We ran r2SCAN meta-GGA on Ta3Ru2Pt in Pmma and found that its unscreened Drude ħω_p is 4.41 eV, its lowest of the three principal unscreened plasma energies is 3.70 eV, its lowest plasmon excitation energy is 14.83 eV, its solar absorptance at zero transmittance is 41 %, its luminous transmittance T_lum for a 10 nm thin film is 17 % and its width of the photon-energy range with hyperbolic dispersion is 0.00 eV. When MnNi5Si in P4/mmm is calculated with r2SCAN meta-GGA, the formation energy from the elements is -0.23 eV atom⁻¹. When S2Sc4SeSi in P2/m, monoclinic is calculated with r2SCAN meta-GGA, the plasma energy ħω_p is 4.10 eV, the root-mean-square Fermi velocity is 5.82 ×10⁵ m/s, the product of resistivity and mean free path is 17.9 ×10⁻¹⁶ Ω m², the lowest free-carrier plasma energy is 3.57 eV, the maximum plasma energy ħω_p is 4.60 eV and the resistivity–mean free path product along the best axis is 15.2 ×10⁻¹⁶ Ω m². We ran r2SCAN meta-GGA on Sc2ZrNbO in P4/mmm and found that its density of states at the Fermi energy is 0.63 per eV per atom.